| crystal | space group | system | functional | remark | result |
|---|---|---|---|---|---|
| N_O defect in a-In-Ga-Zn-O with a cation ratio of In:Ga:Zn = 1:4:1 | - | site: O, original neighbors: Zn 1.96 Å, Zn 1.98 Å, Ga 2.02 Å, In 2.17 Å, Fermi level: CBM, reference states: ½N$_2$ and ½O$_2$ | DFT-HSE06 | a learned potential made the glass; not checked against measurements, and a related check on crystals missed; a single hole may be bound too weakly; one site in one model | formation energy (charge 0) 4.91 eV |
| amorphous Al2O3 with 7.2 OH per nm² | - | reaction O-H* + Si3H8 → O-SiH2(SiH3)* + SiH4, 1.11 nm² cell | r²SCAN+rVV10 | this method missed its lab check on barriers; a higher saddle may lie on the way; one patch of a glass that a learned potential made; other bonds change too; the slab has a lower form | transition-state energy (relative to the separated reactants) 0.24 eV |
| diamond cubic Si | Fd-3m | N on Si's site next to a vacancy of Si, net spin 1 μB at charge 0 and 0 μB at charge -1 | DD-r²SCAN | the spin is unsure | mass-weighted displacement ΔQ between the charge states (0/-1) 4.03 amu^½ Å; largest displacement of an atom between the charge states (0/-1) 0.41 Å |
| WF$_6$/Ta(110), clean surface | - | molecularly adsorbed at 0.81 per nm² | r²SCAN+rVV10 | this method missed its lab check; at best metastable, as a reacted form is lower in r2SCAN+rVV10 | adsorption energy (negative if bound) -2.15 eV |
| NiSi$_2$ | Fm-3m, #225 | suspended (111)-oriented film, 0.62 nm in thickness,, slab of 6 atomic layers cleaved to leave Si 0.78 Å above the underlying Ni plane on each face, upper face carrying an ordered array of 8 H adatoms per nm² | PBEsol on rescaled r²SCAN geometries | - | density of states at the Fermi level (per atom of the conductor) 0.727 states/(eV atom) |
| gaseous LaI3⁻ | - | doublet, anion of: lanthanum triiodide | ωB97X-D3(BJ) | - | harmonic wavenumber (mode 1 of 6 in ascending order) 22 cm-1; harmonic wavenumber (mode 2 of 6 in ascending order) 30 cm-1; harmonic wavenumber (mode 3 of 6 in ascending order) 32 cm-1; harmonic wavenumber (mode 4 of 6 in ascending order) 127 cm-1; harmonic wavenumber (mode 5 of 6 in ascending order) 186 cm-1; harmonic wavenumber (mode 6 of 6 in ascending order) 186 cm-1 |
| amorphous phase of In-Ga-Zn-O with 1:2:1 cation stoichiometry | - | O atom (bonded to 3 Ga at 1.82 to 2.00 Å), no defects, quench #3 | DFT-r2SCAN | such values missed their lab check; a learned potential made the glass | quadrupole coupling C_Q of ¹⁷O 5.52 MHz; field-gradient asymmetry η 0.23 |
| amorphous In-Ga-Zn oxide (In:Ga:Zn = 3:1:1) | - | O atom (bonded to 1 In and 3 Zn; 3.93 Å from the defect) at an O vacancy holding one H (charge -1; as H on metal; the missing O was bonded to 2 In and 1 Zn; nearest metals In at 1.6 Å, In at 2.1 Å, In at 2.2 Å, Zn at 2.6 Å and Zn at 3.1 Å) | DFT-r2SCAN | such values missed their lab check; a learned potential made the glass; it may ionize in a larger cell; metals trap two of the electrons, and in HSE06 such forms are almost never as stable as charge +1; the sign means little, as η is near 1 | quadrupole coupling C_Q of ¹⁷O 2.41 MHz; field-gradient asymmetry η 0.97 |
| CCHCHCO* on Mo(110) | - | - | rev-vdW-DF2 | this method missed its lab check | formation energy (against CH4(g), H2O(g) and H2(g)) 2.63 eV |
| melt-quenched amorphous InGaZnO$_4$ (quench rate 3 K/ps) | - | In atom (bonded to 5 O; 3.83 Å from the defect) at an O vacancy (charge +2; the missing O was bonded to 3 In; nearest metals In at 2.3 Å, In at 2.6 Å, In at 2.7 Å, Ga at 2.8 Å and Ga at 3.1 Å) | DFT-r2SCAN | not checked against measurements; a learned potential made the glass; without the cell's charged background, about 0.2 eV higher per unit of positive charge; with the core hole its sign may differ | initial-state In 1s binding-energy shift (relative to its element's mean in the defect-free film) 0.68 eV; initial-state In 1s binding-energy shift (relative to the same atom without the defect) 0.22 eV |
| N at the asymmetric 31° grain boundary (-5 -3 4)/(-3 2 1) in θ-CuAl2 | - | minimum-energy arrangement found, solute density 3.63 atoms nm⁻² | PBEsol + Landauer transport | the same calculation in r2SCAN missed its lab check on pure metals' clean boundaries; the solute changed the boundary's structure | specific resistance added to the clean boundary's 0.27 fΩ m²; specific resistance 1.20 fΩ m²; mean electron reflection probability (incident from the (-5 -3 4) grain) 54.8 %; mean electron reflection probability (incident from the (-3 2 1) grain) 53.3 %; Landauer conductance per area 0.4499 ×10¹⁵ S/m² |
| amorphous phase of In-Ga-Zn-O with 5:1:6 cation stoichiometry | - | In atom (bonded to 5 O and 1 H; to 5 O without the defect; 1.90 Å from the defect) at interstitial H (charge -1; as H on metal; nearest metals In at 1.9 Å, In at 1.9 Å, In at 2.8 Å, Zn at 3.0 Å and Zn at 3.2 Å) | DFT-r2SCAN | not checked against measurements; a learned potential made the glass; usually not the lowest form at this charge; without the cell's charged background, about 0.2 eV higher per unit of positive charge; with the core hole its sign may differ | initial-state In 1s binding-energy shift (relative to its element's mean in the defect-free film) -0.01 eV; initial-state In 1s binding-energy shift (relative to the same atom without the defect) -0.11 eV |
| gaseous Ta(NtBu)F | - | name: (tert-butylimido)fluorotantalum | binary-encounter-Bethe (BEB) theory on Hartree-Fock orbitals with an ωB97M-V threshold | not checked against measurements; Hartree-Fock's electronic state may differ from DFT's; spin-contaminated | total electron-impact ionization cross section at 8 eV 0.216 Å²; total electron-impact ionization cross section at 10 eV 0.883 Å²; total electron-impact ionization cross section at 12 eV 1.75 Å²; total electron-impact ionization cross section at 15 eV 3.42 Å²; total electron-impact ionization cross section at 20 eV 7.18 Å²; total electron-impact ionization cross section at 30 eV 12.7 Å² |
| rutile SnO2 | P42/mnm | Cu on Sn's site, in the growth that favours it most, with chemical potentials relative to the elements of -0.47 eV for Cu and -3.41 eV for Sn | r²SCAN with HSE06 band edges | not checked against measurements | formation energy with Fermi level at valence band top (charge +1) 2.61 eV; formation energy with Fermi level at valence band top (charge 0) 3.27 eV; formation energy with Fermi level at valence band top (charge -1) 4.30 eV; formation energy with Fermi level at valence band top (charge -2) 7.39 eV; formation energy with Fermi level in mid gap 2.88 eV |
| polar orthorhombic (Pca21) Hf$_{0.5}$Zr$_{0.5}$O$_2$ with La on 12.5% of the cation sites and Ta on 12.5% of the cation sites | - | relaxed lattice parameters and positions (zero stress), one Hf$_{12}$Zr$_{12}$La$_4$Ta$_4$O$_{64}$ SQS, no configurational averaging | r²SCAN+rVV10 | the polar phase is strongly distorted | effective coordination number of Ta 5.5; mean bond length of Ta 1.979 Å; effective coordination number of O 3.0; mean bond length of O 2.119 Å |
| clean InN(10-10) surface | - | reaction Ga (adatom) + In (top layer) → Ga (top layer) + In (adatom) (an adatom's exchange into the top layer), surface cell area 1.61 nm² | HSE06-D3(BJ)//r²SCAN+rVV10 | not checked against measurements; its electronic state is in doubt | activation barrier 1.12 eV; reverse barrier 2.19 eV |
| β-Si$_3$N$_4$(10-10) (bare starting surface) after loss of 4.5 N/nm² and uptake of 3 Cl per N lost | - | reaction N(surface) + 3/2 Cl2(g) → 3 Cl(surface) + 1/2 N2(g), surface unit cell of 1.32 nm² | RPBE//r²SCAN+rVV10 | not checked against measurements; a rebuilt layer, which a real surface needn't reach | mean reaction energy (from zero up to this coverage) -5.54 eV |
| gas-phase ion-pair formation e⁻ + SeH(SiMe3) → Se(SiMe3)⁺ + H⁻ + e⁻ | - | - | ωB97M-V//ωB97X-D3(BJ) | not checked against measurements | thermochemical threshold energy at 0 K 10.90 eV |
| bare bixbyite In2O3(111) | - | reaction In* + SiF4(g) → [1 Si in In's place, with 1 F adsorbed]* + InF3(g) at a top In atom (originally bonded to 5 O), 1.78 nm² cell | r²SCAN+rVV10 | not checked against measurements | reaction energy of the conversion 2.81 eV |
| Ge-doped wurtzite AlN with Ge on 12.5% of cation sites and charge-compensating vacancies on 4.17% of cation sites | - | relaxed lattice parameters and positions (zero stress), one Al$_{40}$Ge$_6$N$_{48}$ SQS, no configurational averaging | DFT-r2SCAN | - | static permittivity perpendicular to c (at fixed strain) 8.15; static permittivity along c (at fixed strain) 9.68 |
| pristine TiN(100) | - | 1-octanethiol adsorbed, 1.78 nm² surface unit cell | RPBE//r²SCAN+rVV10 | not checked against measurements | molecular adsorption energy (negative if bound) 0.47 eV |
| splitting of adsorbed C2 into 2 adsorbed carbon atoms on the silicon-terminated (10-12) face of TaSi$_2$ | - | - | optB88-vdW//rev-vdW-DF2 | not checked against measurements; the surface itself rearranges | reaction energy (each species adsorbed separately) 0.36 eV |
| TiAl | P4/mmm, #123 | suspended (111)-oriented film, 0.92 nm in thickness,, slab of 4 atomic layers, Miller indices based on the 4-atom cell | PBEsol on rescaled r²SCAN geometries | this method missed its lab check on elements' work functions | work function 4.37 eV |
| bare TiN(100) versus amorphous SiO2 with 4.1 OH per nm² | - | initial uptake of bis(tert-butylimido)bis(dimethylamido)molybdenum after the inhibitor ethanol (100 Pa; a full layer wherever it stays), precursor at 10 Pa | transition-state theory on r²SCAN+rVV10 (no better than guessing on published processes) | this method missed its lab check on sticking probabilities; first steps on ideal surfaces, not a film's selectivity; one patch of a glass that a learned potential made; the slab has a lower form; this approach missed its lab check on selectivity; uptake on SiO2 may be too high; uptake on TiN(100) may be too low | log10 of the uptake rate on TiN(100) over that on SiO2 (150 °C) -49.7; log10 of the uptake rate on TiN(100) over that on SiO2 (250 °C) -42.3; log10 of the uptake rate on TiN(100) over that on SiO2 (350 °C) -37.3 |